formula  case  theory  remark  electron affinity [eV]
ThCr2Si2-type RbCo2Se2  (101) surface plane, 11.0 Å film  DFT-HSE06  doubtful  3.87